First-principles data

N vacancy near the interface of a Si3N4 layer on the polar faces of GaN, 1.2 Å into the amorphous Si3N4 from interface 1, the Ga face, (0001), of GaN against Si3N4, total charge +1, reaction: the N vacancy + H2 → 2 H on its cations
functional: HISS
remark: one path at one site in one model; not checked against measurements
forward reaction barrier: 0.49 eV
backward barrier: 2.61 eV
total-energy change from initial to final state: -2.12 eV

SiO2 on Si(001) (model 4), Si dangling bond (backed by three Si, a centre of the Pb family) near the interface, 1.3 Å into the Si from interface 1, total charge 0, reaction: Si• + H2 → Si-H + H
functional: HISS
remark: one path at one site in one model; the released atom ends up bonded, not free; the same calculation in HSE06 missed its lab check
forward reaction barrier: 0.76 eV
backward barrier: 0.52 eV
total-energy change from initial to final state: 0.24 eV

Si dangling bond backed by two C and one N near the nitrided SiO2/4H-SiC(11-20) interface, 0.6 Å into the 4H-SiC from interface 2, total charge 0, reaction: Si-H + HF → Si-F + H2
functional: r2SCAN+rVV10
remark: one path at one site in one model; not checked against measurements
forward reaction barrier: 1.32 eV
backward barrier: 2.00 eV
total-energy change from initial to final state: -0.67 eV

O vacancy in the near-interface region of amorphous Al2O3 on (001)-oriented bixbyite In2O3, 4.7 Å into the bixbyite In2O3 from interface 1, total charge +1, reaction: H in the O vacancy → the vacancy + H on a nearby anion
functional: HSE06
remark: one path at one site in one model; not checked against measurements
forward reaction barrier: 1.61 eV
backward barrier: 0.91 eV
total-energy change from initial to final state: 0.70 eV